DFT results

Compound & Space group & Method & Result \\
\hline
Al1 Hf3 Sc2 & No. 65 & DFT (r2SCAN) & Sc 3d PDOS at EF (states/eV/Sc atom) 0.84; Hf 5d PDOS at EF (states/eV/Hf atom) 1.21; Al 3p PDOS at EF (states/eV/Al atom) 0.23 \\
Y3Pd2Ga7 & Cmmm & DFT (r2SCAN) & Y 4d PDOS at EF (states/eV/Y atom) 0.59; Pd 4d PDOS at EF (states/eV/Pd atom) 0.23; Ga 4s PDOS at EF (states/eV/Ga atom) 0.035; Ga 4p PDOS at EF (states/eV/Ga atom) 0.31 \\
Bi3 Pd4 Sn1 Sr2 & No. 115 & r2SCAN+rVV10 & Sr 4d PDOS at EF (states/eV/Sr atom) 0.41; Pd 4d PDOS at EF (states/eV/Pd atom) 0.32; Sn 5s PDOS at EF (states/eV/Sn atom) 0.11; Sn 5p PDOS at EF (states/eV/Sn atom) 0.53; Bi 6s PDOS at EF (states/eV/Bi atom) 0.054; Bi 6p PDOS at EF (states/eV/Bi atom) 0.56 \\
Y2Pt4CuAl3 & P-4m2 & DFT (r2SCAN) & Y 4d PDOS at EF (states/eV/Y atom) 0.69; Pt 5d PDOS at EF (states/eV/Pt atom) 0.17; Cu 3d PDOS at EF (states/eV/Cu atom) 0.11; Al 3p PDOS at EF (states/eV/Al atom) 0.40 \\